Calculated properties

formula; symmetry; system; theory; remark; result
low-density a-InGaZnO₄ (ρ = 4.75 g/cm³); -; "Zn atom (bonded to 4 O; 3.58 Å from the defect) (the lower in coupling of 2 such) at interstitial H (charge -1; as H on metal; nearest metals Ga at 1.7 Å, In at 2.0 Å, In at 2.4 Å, In at 3.2 Å and Ga at 3.4 Å)"; LAK on r²SCAN geometries; "such values missed their lab check; a learned potential made the glass; usually not the lowest form at this charge"; electric quadrupole interaction constant C_Q(⁶⁷Zn) 17.7 MHz
surface reaction RuO₂_ads → RuO_ads + O_ads on single-crystal Ru(101̄1); -; -; harmonic transition-state theory on rev-vdW-DF2; this method missed its lab check on barriers; "log10 of the rate constant of the forward reaction in s⁻¹ at 200 °C 6.1; log10 of the rate constant of the forward reaction in s⁻¹ at 300 °C 7.4; log10 of the rate constant of the forward reaction in s⁻¹ at 400 °C 8.4; log10 of the site-normalized backward rate constant in s⁻¹ at unit coverages, 300 °C 6.4; log10 of the reactive uptake coefficient per gas-surface collision at T = 300 °C 0.0"
4H-SiC; P63mc; B on Si's site next to Cl on C's site, 4H polytype, charge 0, C1 symmetry, atom: the defect's B, with 3 C as neighbours; HSE06 at r²SCAN's lattice; -; Einstein frequency along the stiffest axis (all other atoms fixed) 765 cm-1
gas-phase dissociation Ru(acac)⁺ → Ru + acac⁺ (rearranged); -; acac: acetylacetonato; ωB97M-V//ωB97X-D3(BJ); "not checked against measurements; an atom's spin-orbit lowering may be too small"; E_diss at 0 K 5.21 eV